DFT results

## hydroxylated α-cristobalite SiO$_{2}$(101) (single silanols, 4.9 OH/nm²), band of the Si-O stretch of OH bonded to Si (mixed with the motion of the slab's own bonds; 3 modes per cell) at the reacting site after the step O-HfCl3* + HCOOH → O-HfCl2(O2CH)* + HCl (earlier: HfCl4 binds at O-H and loses Cl as HCl), 1.6 nm² cell
rev-vdW-DF2 results
remark: not checked against measurements; the product may have lower forms
I$_{IR}$ per cell (E ⊥ surface): 76 km/mol